Calculated properties

ordered Mg₀.₇₅Cd₀.₂₅Se in P4̄3m, No. 215, electrons as charge carriers by r2SCAN + spin-orbit coupling → largest ratio of power factor to scattering time at 300 K 1.8 ×10¹⁰ W/(m K² s), largest ratio of power factor to scattering time at 600 K 4.9 ×10¹⁰ W/(m K² s), largest ratio of power factor to scattering time at 900 K 8.8 ×10¹⁰ W/(m K² s)
CdZnSn2Sb4 in I-4, holes by r2SCAN + spin-orbit coupling (remark: The undoped crystal's own electrons and holes change the coefficient by 10 μV/K or more up to 10¹⁹ per cm³ at 300 K, up to 10¹⁹ at 600 K and up to 10²⁰ at 900 K, and the second set's often at heavier doping and lower temperature too. Those values, of which some even have their sign reversed, hang on the gap, and on giving electrons and holes the same relaxation time. r2SCAN usually makes a gap too narrow) → largest ratio of power factor to scattering time at 300 K 4.3 ×10¹⁰ W/(m K² s), largest ratio of power factor to scattering time at 600 K 17 ×10¹⁰ W/(m K² s), largest ratio of power factor to scattering time at 900 K 36 ×10¹⁰ W/(m K² s)